We ran optB88-vdW//r2SCAN+rVV10 on the reaction [C8H17O3P]H* + Hf(NMe2)4 → [C8H17O3P]Hf(NMe2)3* + HNMe2 (Hf(NMe2)4 = tetrakis(dimethylamido)hafnium) at a full inhibitor layer of octylphosphonic acid (bound by OctPO3H2 + OH* → PC8H17O3* + H* + H2O; 5.0 per nm²) on a-HfO2 with an OH site density of 6.7 sites/nm² (lateral cell area: 1.19 nm²) (remark: not checked against measurements; from a constrained structure, not a true saddle; one patch of a glass that a learned potential made; the reference layer relaxed to a lower form) and found that its transition-state energy (relative to the separated reactants) is 6.51 eV and its activation barrier (from the adsorbed state) is 7.34 eV.
When the reaction C4H9S* + H2 → BuSH + H* at a full inhibitor layer of butanethiol (bound by BuSH → C4H9S* + ½ H2; 6.1 per nm²) on bare tungsten(110) (lateral cell area: 1.48 nm²) is calculated with optB88-vdW//r2SCAN+rVV10 (remark: r2SCAN+rVV10 missed its lab check on layers' densities and losses; a higher saddle may lie on the way; a lower path may exist), the transition-state energy (relative to the separated reactants) is 0.87 eV and the largest barrier from a minimum on the path itself is 1.66 eV.
When the reaction Ru(EtCp)2 → C14H17Ru* + H* (by C-H scission; Ru(EtCp)2 = bis(ethylcyclopentadienyl)ruthenium) at a full inhibitor layer of octylphosphonic acid (bound by OctPO3H2 → PC8H18O3* + ½ H2; 5.4 per nm²) on bare copper(111) (lateral cell area: 1.48 nm²) is calculated with rev-vdW-DF2//r2SCAN+rVV10 (remark: not checked against measurements; a surface atom is drawn up, over an unknown barrier; from a constrained structure, not a true saddle; the inhibitors move aside, over an unknown barrier), the transition-state energy (relative to the separated reactants) is 6.53 eV, the activation barrier (from the adsorbed state) is 6.95 eV and the shift of the transition-state energy by the inhibitor (inhibited less uninhibited surface, each at its best site) is 6.19 eV.
We ran optB88-vdW//r2SCAN+rVV10 on the reaction Hf(MeCp)2Me2 → Hf(MeCp)Me2* + MeCp* (Hf(MeCp)2Me2 = dimethylbis(methylcyclopentadienyl)hafnium) at a full inhibitor layer of butanethiol (bound by BuSH → C4H9S* + ½ H2; 5.7 per nm²) on bare ruthenium(0001) (lateral cell area: 1.57 nm²) (remark: not checked against measurements; a surface atom is drawn up, over an unknown barrier; the top may be a constrained point on the way into the layer) and found that its transition-state energy (relative to the separated reactants) is 6.58 eV and its shift of the transition-state energy by the inhibitor (inhibited less uninhibited surface, each at its best site) is 8.60 eV.
When the reaction O-H* + GaMe3 → O-GaMe2* + CH4 (GaMe3 = trimethylgallium) at a full inhibitor layer of (dimethylamino)trimethylsilane (bound by SiMe3(NMe2) + H* → SiC3H9* + C2H7N; 2.8 per nm²), less one molecule per cell, on amorphous SiO2 with 4.1 OH per nm² (1.45 nm² cell) is calculated with r2SCAN+rVV10 (remark: not checked against measurements; one patch of a glass that a learned potential made; the slab has a lower form), the transition-state energy (relative to the separated reactants) is 0.20 eV, the activation barrier (from the adsorbed state) is 0.85 eV, the shift of the transition-state energy by the inhibitor (inhibited less uninhibited surface, each at its best site) is 0.63 eV, the reaction energy (from the separated reactants to the adsorbed products) is -1.73 eV and the reaction energy (from the separated reactants to the separated products) is -1.54 eV.
We ran optB88-vdW//r2SCAN+rVV10 on the reaction [CHO2]* + Mo(CO)6 → [CHO2]Mo(CO)5* + CO at a full inhibitor layer of HCOOH (bound by HCOOH → CHO2* + ½ H2; 5.6 per nm²) on bare (100) face of TiN (lateral cell area: 1.78 nm²) (remark: not checked against measurements; from a constrained structure, not a true saddle) and found that its transition-state energy (relative to the separated reactants) is 1.37 eV.